- monoclinic Co3NiSe4S4 (C2/m): PET-OMat-S (machine-learned potential) (remark: doubtful: it includes the strain energy of another functional's geometry) enthalpy of mixing ΔH_mix from the C2/m end members Co3NiSe8 and Co3NiS8 -6.859 meV atom⁻¹